DFT results

tetragonal (P42/nmc) HfO2 with uncompensated vacancies on 1.56% of the O sites, clamped to the polar phase's (001) plane at 0% biaxial strain, in its own lowest orientation, Hf32O63 cell by HSE06 on r2SCAN+rVV10 geometries (remark: the same calculation in r2SCAN+rVV10 missed its lab check) => energy relative to the polar Pca21 film 77.6 meV per formula unit
am-In2O3, O atom (bonded to 4 In at 2.13 to 2.35 Å), defect-free quenched configuration #5 by r2SCAN with semicore states (remark: such values missed their lab check; a learned potential made the glass) => quadrupole coupling C_Q of ¹⁷O -1.37 MHz